Computed values

vacant O site with 2 of the surrounding O atoms replaced by 2 N near the SiO$_{2}$/InGaZnO$_{4}$ interface (both amorphous, model 2), 2.3 Å into the a-InGaZnO$_{4}$ from interface 1 by r2SCAN (remark: one site in one model; one charge is only metastable; the glass itself may hold the carrier; involves a charge at which two N have bonded as N2 or its anion; the defect moves or rebonds away from this site; a nearby site is lower; a lower state of another sort isn't counted; includes a wider rearrangement of the stack; an unsure charge correction; its depth differs with its charge; the same calculation in HSE06 missed its lab check) -> transition level above valence band of amorphous InGaZnO4 (+5/+4) 2.40 eV